{"compound": "h-BN", "space_group": "P63/mmc", "system": "Ag in an interstitial position", "method": "r²SCAN+rVV10 with HSE06 band edges", "remark": "a lower state may be missing", "zero phonon line (hole capture at charge 0) [eV]": 4.01, "relaxation energy (hole capture at charge 0) [eV]": 0.71, "mean phonon energy (hole capture at charge 0) [meV]": 90, "lower bound on the Huang Rhys factor (hole capture at charge 0)": 7.9, "classical barrier to nonradiative capture (hole capture at charge 0) [eV]": 3.83, "emission width at 300 K (hole capture at charge 0) [eV]": 0.62}
{"compound": "rutile SnO2", "space_group": "P42/mnm", "system": "In at the Sn position", "method": "r²SCAN with HSE06 band edges + a polaron self-interaction correction", "remark": "this method missed its lab check on levels", "zero phonon line (electron capture at charge 0) [eV]": 2.00, "relaxation energy (electron capture at charge 0) [eV]": 1.02, "mean phonon energy (electron capture at charge 0) [meV]": 50, "lower bound on the Huang Rhys factor (electron capture at charge 0)": 20.5, "classical barrier to nonradiative capture (electron capture at charge 0) [eV]": 0.23, "emission width at 300 K (electron capture at charge 0) [eV]": 0.62}
{"compound": "ZB GaAs", "system": "Al in an interstitial position", "method": "r²SCAN with HSE06 band edges", "remark": "a lower state may be missing; an unsure finite-size correction", "zero phonon line (electron capture at charge +3) [eV]": 0.95, "relaxation energy (electron capture at charge +3) [eV]": 0.06, "emission width at 300 K (electron capture at charge +3) [eV]": 0.13}
{"compound": "In3AlAs4", "space_group": "P-43m", "system": "O on As's site, an ordered alloy", "method": "r²SCAN+rVV10 with HSE06 band edges", "remark": "this method missed its lab check on levels", "zero phonon line (hole capture at charge -1) [eV]": 0.69, "relaxation energy (hole capture at charge -1) [eV]": 0.32, "mean phonon energy (hole capture at charge -1) [meV]": 20, "classical barrier to nonradiative capture (hole capture at charge -1) [eV]": 0.10, "emission width at 300 K (hole capture at charge -1) [eV]": 0.31}